DFT results

formula, space group, case, theory, result
NbNi2CoAl2, No. 51, -, SevenNet-0 (machine-learned potential), ΔEf -0.5 eV per atom
Na2SnI4, No. 65, -, PBEsol, density 4.287 g cm⁻³; mean nearest-neighbor separation 3.174 angstrom; unit-cell edge length a 9.041 angstrom; b-axis length 12.81 angstrom; c 4.495 angstrom; avg. 1NN shell distance (I site) 3.185 angstrom
Co5AgAl6, No. 65, -, PBEsol, mean atomic volume 12 Å^3/atom
IrAlCl6, No. 12, at the lattice parameters of CoAlCl6, HSE06, calculated Eg (direct) 3.647 eV
SnAu, Pm-3m, -, HSE06, density of states within about 0.2 eV of the Fermi energy 0.362 states/eV per atom; ⟨vF⟩ 14.86 10⁵ m/s; relative total energy (P63/mmc phase taken as zero) 182.2 meV/atom
Li3SbS3, No. 148, "biaxial ε∥ = -1%, (0001) plane", r2SCAN, average electron effective mass 0.80 m0
ZrPd5Ga, No. 123, uniaxial [001] strain of +2%, HISS, density of states within about 0.2 eV of the Fermi energy 0.138 states/eV per atom; strain energy 3.159 meV/atom; uniaxial tensile stress (negative in compression) 2.988 GPa
CaPd5AlGa, No. 65, -, PBEsol, mean atomic volume 15 Å^3/atom